Formula  Symmetry  Case  lab value  Theory  Remark  Harmonic mean of the directional hole effective masses [m_0]
alpha-Ga4GeO8  -  +6.75% shear strain between [010] and [001]  -  GLLB-SC  -  3.640
K2SbNbO6  Pm  -  -  r2SCAN meta-GGA  doubtful  1.269
InScAlAs3  Imm2, #44  -  -  DFT (PBE)  -  0.638
BaPbZr2O6  P4/mmm, #123  -  -  mBJ  doubtful  1.753
orthorhombic SnSe  Pnma, #62  +1.5% uniaxial strain along [010]  unstrained SnSe (orthorhombic, Pnma): hole mass 0.15 m_e (density-of-states)  rev-vdW-DF2  doubtful  0.260
ordered Li3OCl0.5Br0.5  P4/mmm, #123  +2% biaxial strain in the (001) plane  -  DFT-LDA  doubtful  1.060
MgI2  -  sheet  -  rSCAN  -  0.637
Al2S3  R-3c, #167  -  -  DFT-LDA  -  0.682
SrHfO3  R3m, #160  on the lattice of SrTiO3  -  LDA (VWN)  -  0.736
LuYAl2O6  P4/mmm, #123  at 16 GPa  -  WC  -  0.716
ZnSiN2  P3m1  -  -  rSCAN  -  0.753
alpha-Ga2O3  -  -1% biaxial strain in the (11-20) plane  -  DFT (PBE)  doubtful  1.391